ωB97X-D3(BJ) predicts that gaseous Fe(CO)4(NCMe) (name: (acetonitrile)tetracarbonyliron) has a largest C-Fe-N angle of 180 degrees.
ωB97X-D3(BJ) predicts that gaseous Fe(CO)4(NCMe)⁺ (doublet, cation of: (acetonitrile)tetracarbonyliron) has a largest C-Fe-N angle of 164 degrees.